{"compound": "Rh₃PdSi₄ (rhodium palladium silicide)", "space_group": "R3, no. 146", "method": "r²SCAN", "ρ [g cm⁻³]": 8.38, "energy relative to the most stable decomposition products [meV/atom]": 83, "cohesive energy of the solid [eV atom⁻¹]": 5.57, "total DOS at the Fermi energy [per eV per atom]": 0.32}
{"compound": "LaAlI (lanthanum aluminum iodide)", "space_group": "P3̄m1, no. 164", "method": "r2SCAN+rVV10", "ρ [g cm⁻³]": 4.84, "energy relative to the most stable decomposition products [meV/atom]": -16, "cohesive energy of the solid [eV atom⁻¹]": 4.28, "total DOS at the Fermi energy [per eV per atom]": 0.39}
{"compound": "TlCuTe (thallium copper telluride)", "space_group": "P4/nmm, no. 129", "method": "r²SCAN", "ρ [g cm⁻³]": 8.16, "energy relative to the most stable decomposition products [meV/atom]": 56, "cohesive energy of the solid [eV atom⁻¹]": 2.92}
{"compound": "K₂PdP₂ (potassium palladium phosphide)", "space_group": "Cmcm, no. 63", "method": "r²SCAN", "ρ [g cm⁻³]": 3.10, "cohesive energy of the solid [eV atom⁻¹]": 3.15, "lab value": "density 3.142 g/cm³ (K2PdAs2 type, X-ray)"}
{"compound": "Zr₂ZnH₂ (zirconium zinc hydride)", "space_group": "I4/mmm, no. 139", "method": "r²SCAN", "ρ [g cm⁻³]": 6.44, "energy relative to the most stable decomposition products [meV/atom]": 32, "total DOS at the Fermi energy [per eV per atom]": 0.45}
{"compound": "GdScWO6", "space_group": "P-31c", "method": "r2SCAN+U", "ρ [g cm⁻³]": 6.82}
{"compound": "LiZr₅Sb₃ (lithium zirconium antimonide)", "space_group": "P6₃/mcm, no. 193", "method": "r²SCAN", "ρ [g cm⁻³]": 7.28, "energy relative to the most stable decomposition products [meV/atom]": 92, "cohesive energy of the solid [eV atom⁻¹]": 4.85, "total DOS at the Fermi energy [per eV per atom]": 0.62}
{"compound": "Ag₂MnTeO₆", "space_group": "R3, no. 146", "method": "r2SCAN+U", "ρ [g cm⁻³]": 6.44, "energy relative to the most stable decomposition products [meV/atom]": -47}
{"compound": "CsLiZnO₂ (cesium lithium zinc oxide)", "space_group": "I4̄m2, no. 119", "method": "r²SCAN", "ρ [g cm⁻³]": 5.18, "energy relative to the most stable decomposition products [meV/atom]": -25, "cohesive energy of the solid [eV atom⁻¹]": 3.56}
{"compound": "intermetallic Ti₂Ni₉Sn", "space_group": "R3̄m, no. 166", "method": "r²SCAN", "ρ [g cm⁻³]": 8.72, "energy relative to the most stable decomposition products [meV/atom]": 38, "cohesive energy of the solid [eV atom⁻¹]": 4.86, "total DOS at the Fermi energy [per eV per atom]": 0.27}
{"compound": "ScZrCoCu", "space_group": "F-43m", "method": "GGA-PBE", "ρ [g cm⁻³]": 6.52, "energy relative to the most stable decomposition products [meV/atom]": 46, "cohesive energy of the solid [eV atom⁻¹]": 4.98, "total DOS at the Fermi energy [per eV per atom]": 0.88}
{"compound": "GdRuSi (gadolinium ruthenium silicide)", "space_group": "P4/nmm, no. 129", "method": "r²SCAN", "ρ [g cm⁻³]": 8.08, "energy relative to the most stable decomposition products [meV/atom]": -43, "cohesive energy of the solid [eV atom⁻¹]": 5.85, "total DOS at the Fermi energy [per eV per atom]": 0.48}
{"compound": "KMnAuCl₆ (potassium manganese gold chloride)", "space_group": "I4̄, no. 82", "method": "r2SCAN+U", "ρ [g cm⁻³]": 3.25}
{"compound": "Cs₅Co₂F₁₂ (cesium cobalt fluoride)", "space_group": "P4/m, no. 83", "method": "r2SCAN+U", "ρ [g cm⁻³]": 4.42, "energy relative to the most stable decomposition products [meV/atom]": 3}
{"compound": "Tl₂Pb₂Te₃ (thallium lead telluride)", "space_group": "I2₁3, no. 199", "method": "r2SCAN+rVV10", "ρ [g cm⁻³]": 8.51, "energy relative to the most stable decomposition products [meV/atom]": 56, "cohesive energy of the solid [eV atom⁻¹]": 3.01}
{"compound": "SrCd4", "space_group": "I4/mmm", "method": "r²SCAN", "ρ [g cm⁻³]": 6.97, "cohesive energy of the solid [eV atom⁻¹]": 1.46, "total DOS at the Fermi energy [per eV per atom]": 0.36}
{"compound": "AgAlSi₂As₄", "space_group": "I4̄, no. 82", "method": "r2SCAN+rVV10", "ρ [g cm⁻³]": 4.62, "energy relative to the most stable decomposition products [meV/atom]": 54, "cohesive energy of the solid [eV atom⁻¹]": 3.76}
{"compound": "GdZnI₅ (gadolinium zinc iodide)", "space_group": "C2/m, no. 12", "method": "r2SCAN+rVV10", "ρ [g cm⁻³]": 5.04, "energy relative to the most stable decomposition products [meV/atom]": 21, "cohesive energy of the solid [eV atom⁻¹]": 3.07}
{"compound": "RbRu₂O₅F", "space_group": "I4̄m2, no. 119", "method": "r²SCAN", "ρ [g cm⁻³]": 4.91, "energy relative to the most stable decomposition products [meV/atom]": -14, "cohesive energy of the solid [eV atom⁻¹]": 4.62}
{"compound": "EuAc₃O₄Se₂", "space_group": "P3m1, no. 156", "method": "r²SCAN", "ρ [g cm⁻³]": 7.94, "cohesive energy of the solid [eV atom⁻¹]": 6.10, "total DOS at the Fermi energy [per eV per atom]": 0.37}
{"compound": "CsAgHfTe₃ (cesium silver hafnium telluride)", "space_group": "P2₁/m, no. 11", "method": "r2SCAN+rVV10", "ρ [g cm⁻³]": 6.59, "cohesive energy of the solid [eV atom⁻¹]": 3.96}
{"compound": "Ge₂O₃Br₂", "space_group": "R3̄, no. 148", "method": "r2SCAN+D4", "ρ [g cm⁻³]": 3.57}
{"compound": "NaBiS₂ (sodium bismuth disulfide)", "space_group": "C2/c, no. 15", "method": "GGA-PBE", "ρ [g cm⁻³]": 4.99, "energy relative to the most stable decomposition products [meV/atom]": 23, "cohesive energy of the solid [eV atom⁻¹]": 3.17}
{"compound": "intermetallic NbGa₃", "space_group": "I4/mmm, no. 139", "method": "r²SCAN", "ρ [g cm⁻³]": 8.00, "energy relative to the most stable decomposition products [meV/atom]": -21, "cohesive energy of the solid [eV atom⁻¹]": 4.08, "total DOS at the Fermi energy [per eV per atom]": 0.15}
{"compound": "CaLuCrO₄ (calcium lutetium chromium oxide)", "space_group": "Pc, no. 7", "method": "r2SCAN+U", "ρ [g cm⁻³]": 6.48}
{"compound": "V₃B₄P", "space_group": "P6̄m2, no. 187", "method": "GGA-PBE", "ρ [g cm⁻³]": 5.17, "energy relative to the most stable decomposition products [meV/atom]": -22, "cohesive energy of the solid [eV atom⁻¹]": 6.37, "total DOS at the Fermi energy [per eV per atom]": 0.45}
{"compound": "(SF₂)(SO₂F₂)", "space_group": "Cmm2, no. 35", "method": "r2SCAN+D4", "ρ [g cm⁻³]": 2.24, "energy relative to the most stable decomposition products [meV/atom]": 189}
{"compound": "Cs₂LiAg₃Cl₆ (cesium lithium silver chloride)", "space_group": "C2, no. 5", "method": "r2SCAN+rVV10", "ρ [g cm⁻³]": 3.99, "energy relative to the most stable decomposition products [meV/atom]": 47, "cohesive energy of the solid [eV atom⁻¹]": 3.14}
{"compound": "KCoS₂ (potassium cobalt sulfide)", "space_group": "I4̄m2, no. 119", "method": "r²SCAN", "ρ [g cm⁻³]": 3.10, "cohesive energy of the solid [eV atom⁻¹]": 3.64, "total DOS at the Fermi energy [per eV per atom]": 0.657}
{"compound": "LaMgIr3Si", "space_group": "P-6m2", "method": "r²SCAN", "ρ [g cm⁻³]": 12.12, "energy relative to the most stable decomposition products [meV/atom]": 158, "cohesive energy of the solid [eV atom⁻¹]": 5.96, "total DOS at the Fermi energy [per eV per atom]": 0.61}
{"compound": "intermetallic Li₅Ga₂", "space_group": "C2/m, no. 12", "method": "r²SCAN", "ρ [g cm⁻³]": 2.62, "energy relative to the most stable decomposition products [meV/atom]": 1, "cohesive energy of the solid [eV atom⁻¹]": 2.21, "total DOS at the Fermi energy [per eV per atom]": 0.18}
{"compound": "Pd₃SeS₃Cl₂", "space_group": "Cm, no. 8", "method": "r²SCAN", "ρ [g cm⁻³]": 4.71, "energy relative to the most stable decomposition products [meV/atom]": 27, "cohesive energy of the solid [eV atom⁻¹]": 3.36}